| formula | system | theory | remark | result |
|---|---|---|---|---|
| amorphous InGaZnO4 cooled from the melt at 3 K/ps | O atom (bonded to 2 In, 1 Ga and 1 Zn; to 2 In and 1 Ga without the defect; 3.35 Å from the defect) at interstitial H (charge +1; as a hydroxyl; nearest metals Zn at 2.4 Å, Zn at 2.5 Å, In at 2.7 Å, Ga at 2.7 Å and Zn at 2.8 Å) | LAK on r²SCAN geometries | such values missed their lab check; a learned potential made the glass; includes a lasting rearrangement of the glass | ¹⁷O C_Q -2.57 MHz |
| low quartz (silicon(IV) oxide) | O_i-Ge_Si pair, charge +1, spin 1/2, about C1 symmetry, nucleus: Si with 4 O at 1.61 to 1.64 Å, 3.22 Å from the atom with the most spin | DD-PBE0 on HSE06 geometries | - | site spin magnetisation (Voronoi-cell integration) 0.000 electrons |